First-principles data

Cu₇W (Fm-3m, no. 225); r²SCAN; formation energy per atom 0.4 eV atom⁻¹